Calculated properties

Si dissolved in hafnium nitride [Fm-3m] (rich limits from the elemental reference phases or the onset of spontaneous vacancy formation, neglecting secondary compound phases) was studied in RPBE on r2SCAN geometries (remark: the same calculation in r2SCAN missed its lab check), where its Q (V_Hf mechanism, equilibrium, Hf-rich, from the most stable site) equals 5.96 eV, its equilibrium activation energy Q for diffusion via N vacancies in the Hf-rich limit, measured from its lowest-energy site equals 3.19 eV, its equilibrium activation energy Q for diffusion via Hf vacancies in the N-rich limit, measured from its lowest-energy site equals 3.66 eV and its Q (V_N mechanism, equilibrium, N-rich, from the most stable site) equals 3.95 eV.